r2SCAN gives SrPd2Bi (Pna21) a plasma frequency of 2.26 eV, a rms Fermi velocity of 4.20 ×10⁵ m/s, a resistivity times mean free path of 44.8 ×10⁻¹⁶ Ω m², a lowest plasma frequency of 1.53 eV, a highest plasma frequency of 3.00 eV and a resistivity times mean free path along best axis of 27.7 ×10⁻¹⁶ Ω m².

r2SCAN gives Hf2MnGa6 (C2/m, no. 12) an energy of formation of -0.31 eV per atom.